{"compound": "m-HfO2", "system": "Ta interstitial (Ta_{i}), total magnetization (μB): 0 for q = +3, 1 for q = +2", "method": "r²SCAN", "remark": "the spin is unsure; a lower electronic state was found; the host also self-traps holes; such barriers missed their lab check, and real ones can be far lower", "Eb,p (classical, CC diagram, q = +2 before capture) [eV]": 1.03, "Marcus-theory energy barrier to hole capture, initial charge +2 [eV]": 0.80}